DFT results

* interface between Hf(0001) and NiGe(210) (MnP type): r2SCAN+rVV10 (remark: this method failed its lab check) interfacial cleavage energy 3.54 J m⁻², W$_{adh}$ (upper limit 2 × metal surface energy) 3.54 J m⁻², Young–Dupré contact angle 51 degrees
* Ir$_{3}$Hf deposited on amorphous ZrO$_{2}$: DFT (r2SCAN) (remark: a learned potential made the glass) vacuum work function of the electrode cleaved from the insulator 4.087 eV, rigid work of separation 3.141 J m⁻²